DFT results

Q: What does DD-RSH-CAM give for Sn substituting for In (site 4 of 8) in In4TeSe2S (Pm) (1 in 16) (remark: doubtful)?
A: The total spin magnetic moment of the cell is 0.500 Bohr magnetons and the maximum atom-resolved spin moment is 0.081 Bohr magnetons.

Q: What does r2SCAN+D3(BJ) give for a Bi-for-Te substitution (BiTe) in tetragonal Cs2TeI4 (I4/mmm) (1 in every 4 substituted)?
A: The total spin magnetic moment of the cell is 1 Bohr magnetons and the maximum atom-resolved spin moment is 0.508 Bohr magnetons.